Computed values

[PET-OMat-S (machine-learned potential)] PtSn2S3Se3 in No. 8, nanosheet, layer number N = 1 (remark: doubtful: it includes the strain energy of another functional's geometry): ΔEf = -0.4 eV atom⁻¹
[MACE-MPA-0 (machine-learned potential)] GaAlIn2O6 in No. 146: ΔEf = -2.1 eV atom⁻¹